| formula | space group | case | method | defect formation energy [eV] |
|---|---|---|---|---|
| MnSc3O6 | R-3 | neutral O vacancy, O-rich | r²SCAN | 4.7 |
| Sc$_5$HfN$_5$ | C2/m | neutral missing N atom ($\mathrm{v_{N}}$), N-rich conditions | r²SCAN | 4.4 |
| AuI$_3$ | P2$_1$/c | neutral missing I atom ($\mathrm{v_{I}}$), I-rich conditions | r²SCAN+rVV10 | 0.8 |
| Ga$_5$As$_3$Te$_3$ | Cm | neutral missing Ga atom ($\mathrm{v_{Ga}}$), Ga-rich conditions | r²SCAN | 2.1 |